First-principles data

Q: What does AM05 give for Pd₂PtCd₂O₈ (C2/m) (remark: doubtful: it includes the strain energy of another functional's geometry)?
A: The formation energy is -0.64 eV per atom.

Q: What does HSE06 give for HfPd5 (Cmmm)?
A: The formation energy is -0.78 eV per atom.

Task: estimate the SCAN result for Cu3NbSe3Te (R3m) (remark: doubtful: it includes the strain energy of another functional's geometry).
Answer: formation energy -0.51 eV per atom

Q: What does LDA give for TiCrIr6 (P4/mmm)?
A: The formation energy is -0.46 eV per atom.

Task: estimate the PET-OMat-S (machine-learned potential) result for Zr₃Ru₂Cu (Cmmm).
Answer: formation energy -0.46 eV per atom

Task: estimate the r2SCAN+rVV10 result for CaH₂Te₂ (P3̄m1).
Answer: formation energy -0.56 eV per atom

Task: estimate the HSE06 result for AgCuBi₂O₂Se₂ (P4̄m2).
Answer: formation energy -0.67 eV per atom

Q: What does PBEsol give for Cs₂AgAuS₂ (P6̄m2)?
A: The formation energy is -0.65 eV per atom.

Q: What does mBEEF give for BaB₂HfO₆ (R3̄)?
A: The formation energy is -3.28 eV per atom.

Q: What does WC give for Li₂BaGeS₃Se (Cm) (remark: doubtful: it includes the strain energy of another functional's geometry)?
A: The formation energy is -1.33 eV per atom.

Q: What does optB88-vdW give for Na₂Li₂CaBi₂ (R3̄m)?
A: The formation energy is -0.65 eV per atom.

Q: What does r2SCAN give for YCuS₂ (C2/m)?
A: The formation energy is -1.63 eV per atom.